DFT results

When rhombohedral Pt₂Ti₂GeSi (space group R3m, no. 160) (ε_biax = -3% in the (0001) plane) is calculated with r2SCAN (remark: without LO-TO splitting), the top optical phonon is 335 cm-1.
When tetragonal Zn₂HgCdTe₄ (space group I4̄, no. 82) is calculated with LDA (remark: without LO-TO splitting), the top optical phonon is 193 cm-1.
We ran r2SCAN on orthorhombic SnAg₃ (remark: without LO-TO splitting) and found that its top optical phonon is 152 cm-1.
We ran rVV10 on LiH2I (space group P21/m) (remark: without LO-TO splitting) and found that its top optical phonon is 4249 cm-1.
We ran r2SCAN on monoclinic Cd₂GeO₄ (space group C2/m, no. 12) (lattice fixed to that of Cd₂HfO₄) (remark: without LO-TO splitting) and found that its top optical phonon is 632 cm-1.
When trigonal ZrTi₂S₄Se₂ (space group P3m1, no. 156) (ε_biax = +1% in the (0001) plane, all other strains zero) is calculated with r²SCAN+D3(BJ) (remark: without LO-TO splitting), the top optical phonon is 355 cm-1.
We ran PBEsol on monoclinic Zn₂Ba₃As₄ (space group C2/m, no. 12) (lattice fixed to that of Ba₃Zn₂P₄) (remark: without LO-TO splitting) and found that its top optical phonon is 265 cm-1.
When TiCu3 (space group Pm-3m) is calculated with SevenNet-0 (machine-learned potential) (remark: without LO-TO splitting), the top optical phonon is 237 cm-1.